Calculated properties

HSE06 gives CrAlCl6 (chromium aluminum chloride) (R-3, rhombohedral) a computed band gap of 3.18 eV.

HSE06 predicts that VNb5CN5 (P3m1, trigonal) (remark: doubtful: it includes the strain energy of another functional's geometry) has a formation energy of -1.08 eV per atom.

vdW-DF2 predicts that GaAl3N2P2 (P3m1) (+1.5% biaxial strain in the (0001) plane) has a volume of 16.8 Å³ per atom.

PET-MAD-S 1.6+D3(BJ) (machine-learned potential) predicts that Ga2CuAsS2 (I-4m2, tetragonal) (-2% uniaxial strain along [100]) has a lowest optical phonon at the zone centre (negative if imaginary) of 71.76 cm⁻¹.